Simulation summary

Compound	Space group	System	Functional	Remark	Result
NiCo₄Ga₃	P4/mmm, No. 123	-	PET-OMat-S (machine-learned potential)	-	elastic tensor component C44 109.9 GPa; Hill-averaged Poisson ratio 0.342
HfZrTi₂V₂Ru₂	P4̄m2, No. 115	in the unit cell of HfZrTi₂Mn₂Ru₂	r2SCAN	doubtful	elastic tensor component C44 75.57 GPa; Hill-averaged Poisson ratio 0.315; vL (polycrystal) 5.856 km/s; transverse wave speed cT in a polycrystalline solid 3.042 km/s; elastic-constant Debye temperature TD 407.3 K
BeCdGeO4	I-4	-	SevenNet-0+D3(BJ) (machine-learned potential)	-	elastic tensor component C44 47.85 GPa; Hill-averaged Poisson ratio 0.303; vL (polycrystal) 5.411 km/s; transverse wave speed cT in a polycrystalline solid 2.875 km/s; elastic-constant Debye temperature TD 415.8 K
MnCo₂Ni	P4/mmm, No. 123	-	PET-OMat-S (machine-learned potential)	-	elastic tensor component C44 125.2 GPa; Hill-averaged Poisson ratio 0.235; vL (polycrystal) 4.903 km/s; transverse wave speed cT in a polycrystalline solid 2.887 km/s; elastic-constant Debye temperature TD 426.6 K
Ti₄RuCo₄Ni	P4/mmm, No. 123	-	PET-OMat-S (machine-learned potential)	-	elastic tensor component C44 74.43 GPa; Hill-averaged Poisson ratio 0.305; vL (polycrystal) 6.011 km/s; transverse wave speed cT in a polycrystalline solid 3.181 km/s; elastic-constant Debye temperature TD 450.5 K
Ba₇GaBi₂O₂	I4/mmm, No. 139	-	MACE-MPA-0 (machine-learned potential)	-	elastic tensor component C44 12.75 GPa; Hill-averaged Poisson ratio 0.282; vL (polycrystal) 2.995 km/s; transverse wave speed cT in a polycrystalline solid 1.651 km/s; elastic-constant Debye temperature TD 166.1 K
Mn₂Ag₃	I4/mmm, No. 139	-	MACE-MPA-0 (machine-learned potential)	not the ground state	elastic tensor component C44 61.33 GPa; Hill-averaged Poisson ratio 0.388
Ti₂AgAl₃	P6₃/mmc, No. 194	-	EAM (force field)	doubtful: it relaxed to a cell whose proportions differ from the given one's by over 8%	elastic tensor component C44 13.43 GPa; Hill-averaged Poisson ratio 0.390; vL (polycrystal) 4.835 km/s; transverse wave speed cT in a polycrystalline solid 2.055 km/s; elastic-constant Debye temperature TD 266.3 K
Pt6CdAl	P4/mmm	-	PET-OMat-S (machine-learned potential)	-	elastic tensor component C44 76.91 GPa; Hill-averaged Poisson ratio 0.376; vL (polycrystal) 3.904 km/s; transverse wave speed cT in a polycrystalline solid 1.743 km/s; elastic-constant Debye temperature TD 233.6 K
Pt₂Ni₂GeSi	P4mm, No. 99	-	MACE-MPA-0 (machine-learned potential)	-	elastic tensor component C44 3.41 GPa; Hill-averaged Poisson ratio 0.450; vL (polycrystal) 4.080 km/s; transverse wave speed cT in a polycrystalline solid 1.230 km/s; elastic-constant Debye temperature TD 175.7 K
Cu2In2SnSb	R3m	on the lattice of Au2In2SnSb	PBEsol	-	elastic tensor component C44 14.54 GPa; Hill-averaged Poisson ratio 0.322; vL (polycrystal) 2.781 km/s; transverse wave speed cT in a polycrystalline solid 1.426 km/s; elastic-constant Debye temperature TD 164.2 K
HfCoIn₅	P4/mmm, No. 123	-	PET-OMat-S (machine-learned potential)	-	elastic tensor component C44 30.02 GPa; Hill-averaged Poisson ratio 0.332; vL (polycrystal) 3.578 km/s; transverse wave speed cT in a polycrystalline solid 1.797 km/s; elastic-constant Debye temperature TD 216.3 K